Calculated properties

* the gas-phase ion-pair formation e⁻ + BCl2(NMe2) → BCl(NMe2)⁺ + Cl⁻ + e⁻: r2SCAN-D4//ωB97X-D3(BJ) (remark: not checked against measurements) thermochemical threshold at 0 K 7.97 eV
* gas-phase dissociative electron attachment e⁻ + Ti(OEt)4 → Ti(OEt)3 + OEt⁻: ωB97M-V//ωB97X-D3(BJ) (remark: not checked against measurements) thermochemical threshold at 0 K 2.30 eV
* gas-phase dissociative electron attachment e⁻ + ZnHMe → ZnH + CH3⁻: r2SCAN-D4//ωB97X-D3(BJ) (remark: not checked against measurements) thermochemical threshold at 0 K 3.04 eV
* Br⁻ formation from gaseous RuOBr2 by electron-induced ion-pair dissociation, leaving RuOBr⁺: r2SCAN-D4//ωB97X-D3(BJ) (remark: not checked against measurements; a ground state's spin is unsure) thermochemical threshold at 0 K 9.04 eV
* gas-phase dissociative ionization e⁻ + SnCl3(StBu) → SnCl2(StBu) + Cl⁺ + 2 e⁻: r2SCAN-D4//ωB97X-D3(BJ) (remark: not checked against measurements) thermochemical threshold at 0 K 16.53 eV
* gas-phase dissociative ionization e⁻ + ZrCp(OH)3 → ZrCp(OH)2⁺ + OH + 2 e⁻: r2SCAN-D4//ωB97X-D3(BJ) (remark: not checked against measurements) thermochemical threshold at 0 K 10.93 eV
* the gas-phase dissociative electron attachment e⁻ + tBuNHNH2 → (CH3)3CNNH2 + H⁻, parent molecule: tert-butylhydrazine: ωB97M-V//ωB97X-D3(BJ) (remark: not checked against measurements) thermochemical threshold at 0 K 2.60 eV
* gas-phase dissociative attachment (e + W(CO)(NO) → CO + W(NO)⁻): r2SCAN-D4//ωB97X-D3(BJ) (remark: not checked against measurements; a ground state's spin is unsure) thermochemical threshold at 0 K 0.46 eV
* gas-phase dissociative ionization e⁻ + ZnMe(NSi2H6) → ZnMe + NSi2H6⁺ (rearranged) + 2 e⁻: CCSD(T)//ωB97X-D3(BJ) (remark: not checked against measurements) thermochemical threshold at 0 K 10.09 eV
* gas-phase reaction e + CF3CHFCHF2 → CHF2CHCF3 + F⁺ + 2e, parent molecule: 1,1,1,2,3,3-hexafluoropropane: r2SCAN-D4//ωB97X-D3(BJ) thermochemical threshold at 0 K 22.02 eV
* the gas-phase dissociative electron attachment e⁻ + InCl3(OH2) → InCl2(OH2)⁻ + Cl: PBE0-D3(BJ)//ωB97X-D3(BJ) (remark: not checked against measurements) thermochemical threshold at 0 K 0.65 eV
* gas-phase electron–BH2(CO) collision process yielding the BH(CO)⁺ fragment ion, a neutral H atom and 2 free electrons: PBE0-D3(BJ)//ωB97X-D3(BJ) (remark: not checked against measurements) thermochemical threshold at 0 K 13.09 eV
* Ga(NH2)⁺ + NH2 + 2e⁻ channel in electron ionization of gas-phase Ga(NH2)2: PBE0-D3(BJ)//ωB97X-D3(BJ) (remark: not checked against measurements) thermochemical threshold at 0 K 10.08 eV
* gas-phase ionizing electron–Mo(O)HCl collision yielding O + MoHCl⁺ + 2e with the ion in a rearranged structure: PBE0-D3(BJ)//ωB97X-D3(BJ) (remark: not checked against measurements) thermochemical threshold at 0 K 14.51 eV
* gas-phase dissociative ionization e⁻ + TaCl4(OiPr) → TaCl3(OiPr)⁺ + Cl + 2 e⁻: r2SCAN-D4//ωB97X-D3(BJ) (remark: not checked against measurements) thermochemical threshold at 0 K 10.17 eV
* H⁻ formation from gaseous C2HF3 by electron-induced ion-pair dissociation, leaving C2F3⁺, parent molecule: trifluoroethylene: CCSD(T)//ωB97X-D3(BJ) (remark: not checked against measurements; a ground state's spin is unsure) thermochemical threshold at 0 K 14.41 eV
* gas-phase dissociative electron attachment e⁻ + MoO2Cl(NEt2) → MoOCl(NEt2) + O⁻: ωB97M-V//ωB97X-D3(BJ) (remark: not checked against measurements; a ground state's spin is unsure) thermochemical threshold at 0 K 4.80 eV
* gas-phase dissociative electron attachment e⁻ + SiMe3(OEt) → SiMe3 + OEt⁻: CCSD(T)//ωB97X-D3(BJ) (remark: not checked against measurements) thermochemical threshold at 0 K 3.46 eV
* the gas-phase ion-pair formation e⁻ + SiHF2I → SiHFI⁺ + F⁻ + e⁻: CCSD(T)//ωB97X-D3(BJ) (remark: not checked against measurements) thermochemical threshold at 0 K 11.06 eV
* the gas-phase dissociative ionization e⁻ + AlMe2(GeH3) → AlMe2 + GeH3⁺ + 2 e⁻: B2GP-PLYP-D3(BJ)//ωB97X-D3(BJ) (remark: not checked against measurements) thermochemical threshold at 0 K 10.90 eV
* gas-phase DEA reaction GaF2Br + e⁻ → GaF2 + Br⁻: B2GP-PLYP-D3(BJ)//ωB97X-D3(BJ) (remark: not checked against measurements) thermochemical threshold at 0 K 0.32 eV
* gas-phase dissociative ionization e⁻ + BCl3(SMe2) → BCl2(SMe2) + Cl⁺ + 2 e⁻: PBE0-D3(BJ)//ωB97X-D3(BJ) (remark: not checked against measurements) thermochemical threshold at 0 K 17.59 eV
* gas-phase dissociative ionization e⁻ + AlCl(OEt) → AlCl + OEt⁺ (rearranged) + 2 e⁻: PBE0-D3(BJ)//ωB97X-D3(BJ) (remark: not checked against measurements) thermochemical threshold at 0 K 9.14 eV
* the gas-phase dissociative ionization e⁻ + Ni(PF3)4 → Ni(PF3)3 + PF3⁺ + 2 e⁻: ωB97M-V//ωB97X-D3(BJ) (remark: not checked against measurements) thermochemical threshold at 0 K 12.85 eV
* the gas-phase dissociative ionization e⁻ + Ru(O)H2 → RuH2 + O⁺ + 2 e⁻: r2SCAN-D4//ωB97X-D3(BJ) (remark: not checked against measurements) thermochemical threshold at 0 K 19.19 eV
* gas-phase ion-pair formation e⁻ + In(OMe) → In⁺ + OCH3⁻ + e⁻: r2SCAN-D4//ωB97X-D3(BJ) (remark: not checked against measurements) thermochemical threshold at 0 K 7.80 eV
* gas-phase DEA channel AlCl3(OH2) + e⁻ → AlCl2(OH2)⁻ (as loosely bound fragments) + Cl: PBE0-D3(BJ)//ωB97X-D3(BJ) (remark: not checked against measurements) thermochemical threshold at 0 K 3.24 eV
* the gas-phase dissociative electron attachment e⁻ + Nb(vinyl)Cl4 → Nb(vinyl)Cl3 + Cl⁻: PBE0-D3(BJ)//ωB97X-D3(BJ) (remark: not checked against measurements) thermochemical threshold at 0 K -0.41 eV
* gas-phase DEA reaction RhH(OAc)2 + e⁻ → Rh(OAc)2 + H⁻: B2GP-PLYP-D3(BJ)//ωB97X-D3(BJ) (remark: not checked against measurements) thermochemical threshold at 0 K 2.06 eV
* the gas-phase dissociative ionization e⁻ + Zn(NHtBu)2 → Zn(NHtBu)⁺ + NHtBu + 2 e⁻: B2GP-PLYP-D3(BJ)//ωB97X-D3(BJ) (remark: not checked against measurements) thermochemical threshold at 0 K 10.74 eV
* gas-phase dissociative ionization e⁻ + YCp3 → YCp2 + Cp⁺ + 2 e⁻: B2GP-PLYP-D3(BJ)//ωB97X-D3(BJ) (remark: not checked against measurements) thermochemical threshold at 0 K 12.43 eV
* gas-phase dissociative ionization e⁻ + AlH2Et → AlH2 + C2H5⁺ + 2 e⁻: PBE0-D3(BJ)//ωB97X-D3(BJ) (remark: not checked against measurements) thermochemical threshold at 0 K 11.24 eV